We ran r2SCAN, against HSE06's band edges on Ni at a substitutional site in Si-I and found that its defect's acceptor level, above the valence-band top is 0.82 eV and its defect's deepest level, from the nearer band edge is 0.33 eV.

When B replacing Si in Zn2SiO4-II is calculated with r2SCAN, against HSE06's band edges, the defect's acceptor level, above the valence-band top is 1.89 eV and the defect's deepest level, from the nearer band edge is 1.89 eV.

We ran r2SCAN, against HSE06's band edges on K on Zn's site in Sr2ZnS3 (Pnma) and found that its defect's acceptor level, above the valence-band top is 0.80 eV.

We ran a hydrogen-like model (on r2SCAN+rVV10's band mass) on N replacing Se in Cd4Te3Se (Pmm2) (remark: a hydrogen-like estimate) and found that its defect's acceptor level, above the valence-band top is 0.04 eV and its defect's deepest level, from the nearer band edge is 0.04 eV.